| compound | system | theory | remark | isotropic ²⁹Si hyperfine coupling a [MHz] | axial ²⁹Si hyperfine coupling b (A∥ = a + 2b) [MHz] |
|---|---|---|---|---|---|
| c-silicon | nearest-neighbor V_Si–H_i pair, charge 0, spin 1/2, about Cs symmetry, nucleus: Si with 3 Si at 2.34 Å, with the most spin | DD-PBE0 on HSE06 geometries | the isotropic part lacks core polarization | -258 | -54.2 |